Simulation summary

Task: estimate the r2SCAN result for Cr5NiRh6 intermetallic [#71].
Answer: net magnetic moment 0.00 μB/atom

Q: What does r2SCAN give for FeNi2Cu intermetallic [#123]?
A: The net magnetic moment is 1.00 μB/atom.

Q: What does r2SCAN+rVV10 give for OsSe2Br12 [#12]?
A: The net magnetic moment is 0.00 μB/atom.

Q: What does r2SCAN give for Hf4FePd intermetallic [#124]?
A: The net magnetic moment is 0.00 μB/atom.